YPd2Zn (P63/mmc) by r²SCAN -> plasma frequency 4.72 eV, rms electron group velocity at E_F 6.01 ×10⁵ m/s, resistivity–mean free path product (ρλ) 13.8 ×10⁻¹⁶ Ω m², min. plasma freq. 3.98 eV, highest plasma frequency ω_p in any direction 5.05 eV, ρ_0λ along the best axis 12.4 ×10⁻¹⁶ Ω m²
CrNi2Rh3 (Cmmm) by r²SCAN -> plasma frequency 5.11 eV, rms electron group velocity at E_F 3.63 ×10⁵ m/s, resistivity–mean free path product (ρλ) 7.80 ×10⁻¹⁶ Ω m², min. plasma freq. 4.41 eV, highest plasma frequency ω_p in any direction 5.64 eV, ρ_0λ along the best axis 6.83 ×10⁻¹⁶ Ω m²
HfPdGe (P-62m) by r²SCAN -> plasma frequency 1.62 eV, rms electron group velocity at E_F 2.75 ×10⁵ m/s, resistivity–mean free path product (ρλ) 62.4 ×10⁻¹⁶ Ω m², min. plasma freq. 1.41 eV, highest plasma frequency ω_p in any direction 1.97 eV, ρ_0λ along the best axis 47.9 ×10⁻¹⁶ Ω m²
EuAg5 (P6/mmm) by r²SCAN -> plasma frequency 5.73 eV, rms electron group velocity at E_F 7.39 ×10⁵ m/s, resistivity–mean free path product (ρλ) 12.6 ×10⁻¹⁶ Ω m², min. plasma freq. 4.75 eV, highest plasma frequency ω_p in any direction 7.30 eV, ρ_0λ along the best axis 8.56 ×10⁻¹⁶ Ω m²
SrCaAgIn (F-43m) by r²SCAN -> plasma frequency 4.92 eV, rms electron group velocity at E_F 6.32 ×10⁵ m/s, resistivity–mean free path product (ρλ) 13.5 ×10⁻¹⁶ Ω m²
VWP2 (Pmc21) by r²SCAN -> plasma frequency 2.17 eV, rms electron group velocity at E_F 2.32 ×10⁵ m/s, resistivity–mean free path product (ρλ) 25.5 ×10⁻¹⁶ Ω m², min. plasma freq. 1.74 eV, highest plasma frequency ω_p in any direction 2.58 eV, ρ_0λ along the best axis 18.1 ×10⁻¹⁶ Ω m²
ZrGa2Al (I-4m2) by r²SCAN -> plasma frequency 5.05 eV, rms electron group velocity at E_F 7.90 ×10⁵ m/s, resistivity–mean free path product (ρλ) 15.7 ×10⁻¹⁶ Ω m², min. plasma freq. 4.68 eV, highest plasma frequency ω_p in any direction 5.23 eV, ρ_0λ along the best axis 15.1 ×10⁻¹⁶ Ω m²
Mg3Pt2In (Fd-3m) by r²SCAN -> plasma frequency 3.35 eV, rms electron group velocity at E_F 4.61 ×10⁵ m/s, resistivity–mean free path product (ρλ) 21.9 ×10⁻¹⁶ Ω m²
Ti4PdN2 (Cmcm) by r²SCAN -> plasma frequency 3.21 eV, rms electron group velocity at E_F 2.88 ×10⁵ m/s, resistivity–mean free path product (ρλ) 14.6 ×10⁻¹⁶ Ω m², min. plasma freq. 2.00 eV, highest plasma frequency ω_p in any direction 4.22 eV, ρ_0λ along the best axis 9.05 ×10⁻¹⁶ Ω m²
Nb2Rh3In (P4/mmm) by r²SCAN -> plasma frequency 5.48 eV, rms electron group velocity at E_F 5.04 ×10⁵ m/s, resistivity–mean free path product (ρλ) 8.83 ×10⁻¹⁶ Ω m², min. plasma freq. 4.92 eV, highest plasma frequency ω_p in any direction 5.75 eV, ρ_0λ along the best axis 7.96 ×10⁻¹⁶ Ω m²
NiRu4Ga5 (P4/mmm) by r²SCAN -> plasma frequency 5.65 eV, rms electron group velocity at E_F 4.57 ×10⁵ m/s, resistivity–mean free path product (ρλ) 8.76 ×10⁻¹⁶ Ω m², min. plasma freq. 4.31 eV, highest plasma frequency ω_p in any direction 6.21 eV, ρ_0λ along the best axis 6.96 ×10⁻¹⁶ Ω m²
Co3Ir5 (Cmmm) by r²SCAN -> plasma frequency 3.26 eV, rms electron group velocity at E_F 2.42 ×10⁵ m/s, resistivity–mean free path product (ρλ) 13.0 ×10⁻¹⁶ Ω m², min. plasma freq. 2.79 eV, highest plasma frequency ω_p in any direction 3.51 eV, ρ_0λ along the best axis 11.7 ×10⁻¹⁶ Ω m²